{"formula": "monoclinic TiNb2TaC4", "sg": "P2/m, no. 10", "xc": "PBEsol+DMFT", "long-time d-shell moment in the paramagnet (maximum over sites) [μ_B]": 0.053, "largest instantaneous d-electron local moment [μ_B]": 1.653, "quasiparticle mass renormalization": 1.050}
{"formula": "NbFe2", "sg": "Fd-3m", "xc": "PET-OMat-S (machine-learned potential)", "volume [Å3/atom]": 13.2}
{"formula": "La2TaNbO8", "sg": "Pnc2", "case": "at 12 GPa", "xc": "r2SCAN", "remark": "doubtful", "harmonic mean of the directional hole effective masses [mₑ]": 2.450}
{"formula": "TiNbPtSi3", "sg": "Amm2", "xc": "LDA", "remark": "doubtful: it includes the strain energy of another functional's geometry", "formation energy per atom [eV per atom]": -0.56}
{"formula": "monoclinic MnHgF2", "sg": "C2/m, no. 12", "case": "+1% biaxial strain in the (001) plane", "xc": "HSE06", "calculated energy gap [eV]": 0.82}
{"formula": "hexagonal Nb4Ga3", "sg": "P6/mmm, no. 191", "case": "+1% uniaxial strain along [1-100]", "xc": "SG4", "average DOS within approximately ±0.2 eV of the Fermi level [states/eV per atom]": 0.841, "strain energy E_s [meV per atom]": 0.911, "uniaxial tensile stress (negative in compression) [GPa]": 1.952}
{"formula": "Y8P4TeSe3", "sg": "Imm2", "case": "at 2 GPa", "xc": "r2SCAN", "volume [Å3/atom]": 23.7}
{"formula": "cubic Lu3ScSb4", "sg": "Pm-3m, no. 221", "case": "+1.5% uniaxial strain along [111]", "xc": "PBEsol", "reflectance at 589 nm [%]": 44.56, "optical constant n at 589 nm": 3.584, "optical constant n at 193 nm": 1.520, "extinction coefficient k at 193 nm": 2.114}
{"formula": "CuSb", "sg": "P21/m", "xc": "r2SCAN", "unit-cell edge length a [Å]": 3.853, "unit-cell parameter b [Å]": 3.961, "c lattice constant [Å]": 5.262, "mass per unit volume [g/cm3]": 8.235, "mean nearest-neighbour distance [Å]": 2.637, "β (conventional cell) [degrees]": 111.5}
{"formula": "tetragonal BeMn3Te4", "sg": "P-4m2, no. 115", "case": "+0.75% uniaxial strain along [110]", "xc": "r2SCAN", "m_e* [mₑ]": 2.41}
{"formula": "orthorhombic Mg2GeO4", "sg": "Cmc21, no. 36", "case": "on the lattice of Mg2SiO4", "expt.": "Mg2GeO4 (spinel, Fd-3m): optical gap = 5.1 eV (film, spectroscopic ellipsometry)", "xc": "revTPSS", "calculated energy gap [eV]": 4.33}
{"formula": "orthorhombic C6H4BrN3", "sg": "Fdd2, no. 43", "xc": "HSE06+D3(BJ)", "calculated energy gap [eV]": 4.20}